Simulation summary

According to PBE0@PBE, a two-dimensional (2D) nanosheet of NbOBrI (biaxially strained in plane by +1.5%) has an E_vac − E_VBM of 6.18 eV.

According to PBE+SOC, a two-dimensional (2D) nanosheet of titanium sulfide TiS₂ has an E_vac − E_VBM of 5.78 eV.

At the DFT (LDA) level, a two-dimensional (2D) nanosheet of ZrAsBr (in-plane uniaxial ε = -1.2%, ⊥ shortest lattice translation) (remark: doubtful) shows an E_vac − E_VBM of 5.23 eV.

At the vdW-DF-C09 level, a two-dimensional (2D) nanosheet of SnSSe (remark: doubtful) shows an E_vac − E_VBM of 6.13 eV.

At the hybrid DFT (HSE06) level, a two-dimensional (2D) nanosheet of Zr₂S₃Se shows an E_vac − E_VBM of 6.75 eV.

At the LAK level, a two-dimensional (2D) nanosheet of B₂PN (uniaxial ε = +1.6% along the shortest lattice translation) shows an E_vac − E_VBM of 5.37 eV.

At the DFT-PBE level, a sheet of CoIrCl6 (+1.5% biaxial strain in its plane) shows an E_vac − E_VBM of 6.35 eV.

At the DFT-PBE level, a sheet of MoS2 (-0.8% biaxial strain in its plane) shows an E_vac − E_VBM of 5.86 eV.

According to DFT (r2SCAN), a sheet of ZrSSe (on the lattice of SnSSe) has an E_vac − E_VBM of 6.25 eV.

According to DFT-PBE, a two-dimensional (2D) nanosheet of tungsten molybdenum telluride WMoTe₄ has an E_vac − E_VBM of 4.74 eV.

According to DFT-PBEsol, a two-dimensional (2D) nanosheet of SnGeSe₂ (in-plane uniaxial ε = +0.8%, ⊥ shortest lattice translation) (remark: doubtful: the k-points may have missed a band edge, or a crossing of bands) has an E_vac − E_VBM of 4.21 eV.

At the DFT-PBEsol level, a two-dimensional (2D) nanosheet of Mo₂W₂S₅Se₃ (in-plane uniaxial ε = +3.6%, ⊥ shortest lattice translation) (remark: doubtful) shows an E_vac − E_VBM of 5.35 eV.

At the DFT (LDA) level, a two-dimensional (2D) nanosheet of BiSnSbTe₄ (in-plane uniaxial ε = +3%, ⊥ shortest lattice translation) shows an E_vac − E_VBM of 5.30 eV.

According to PBE+D3(BJ), a sheet of BiSbSeTe2 (remark: doubtful) has an E_vac − E_VBM of 5.08 eV.

At the PBE+rVV10L level, a two-dimensional (2D) nanosheet of BiSbTe₃ (biaxially strained in plane by +0.8%) shows an E_vac − E_VBM of 5.16 eV.

At the revPBE level, a two-dimensional (2D) nanosheet of BePO₃ shows an E_vac − E_VBM of 6.34 eV.

According to DFT-PBEsol, a two-dimensional (2D) nanosheet of tin cadmium telluride SnCdTe₂ (remark: doubtful) has an E_vac − E_VBM of 5.04 eV.

At the WC level, a two-dimensional (2D) nanosheet of chromium bromide CrBr₃ shows an E_vac − E_VBM of 6.39 eV.

At the HSE03 level, a two-dimensional (2D) nanosheet of In₂SeS (biaxially strained in plane by +2%) (remark: doubtful) shows an E_vac − E_VBM of 6.53 eV.

According to DFT (r2SCAN), a two-dimensional (2D) nanosheet of HgSnSeTe (biaxially strained in plane by +2.25%) (remark: doubtful) has an E_vac − E_VBM of 5.09 eV.

At the AM05 level, a sheet of MoSe2 shows an E_vac − E_VBM of 5.33 eV.

At the DFT-PBE level, a two-dimensional (2D) nanosheet of Sb₂Te₃ shows an E_vac − E_VBM of 5.11 eV.

According to DFT-PBEsol, a sheet of GaBCO (remark: doubtful) has an E_vac − E_VBM of 6.03 eV.

According to PBE0@PBE, a two-dimensional (2D) nanosheet of SnGeHf₂O₆ (remark: doubtful) has an E_vac − E_VBM of 6.99 eV.